DFT results

Calculations on an O atom (bonded to 2 In, 1 Ga and 1 Zn; 3.58 Å from the defect) at an O vacancy holding two H (charge 0; as two H on metals; the missing O was bonded to 2 Ga and 2 Zn; nearest metals Ga at 1.8 Å, Zn at 2.1 Å, Ga at 2.7 Å, Zn at 2.7 Å and Zn at 3.6 Å) in low-density a-InGaZnO$_{4}$ (ρ = 5.24 g/cm³) with r²SCAN (remark: not checked against measurements; a learned potential made the glass; includes a lasting rearrangement of the glass; with the core hole its sign may differ) yield an initial-state O 1s core-level binding energy shift relative to the O average in the defect-free film of 0.49 eV and an initial-state O 1s core-level binding energy shift relative to the same atom in the defect-free structure of -0.30 eV.